Computed values

1. W57B31Mo12 amorphous alloy: r2SCAN (remark: a learned potential made the glass; this method failed its lab check) total thermal conductivity at room temperature 5.22 W/(m K), ke (T = 300 K) 4.70 W/(m K), κph at room temperature 0.52 W/(m K)
2. amorphous Cu67W33: r2SCAN (remark: a learned potential made the glass; the alloy has partly unmixed; some cells are partly ordered; this method failed its lab check) total thermal conductivity at room temperature 6.11 W/(m K), ke (T = 300 K) 5.42 W/(m K), κph at room temperature 0.68 W/(m K)
3. Mo62B38 amorphous alloy: r2SCAN (remark: a learned potential made the glass; this method failed its lab check) total thermal conductivity at room temperature 5.62 W/(m K), ke (T = 300 K) 4.94 W/(m K), κph at room temperature 0.68 W/(m K)
4. amorphous Ca70Mg20La10: r2SCAN (remark: a learned potential made the glass; this method failed its lab check) total thermal conductivity at room temperature 7.01 W/(m K), ke (T = 300 K) 6.67 W/(m K), κph at room temperature 0.35 W/(m K)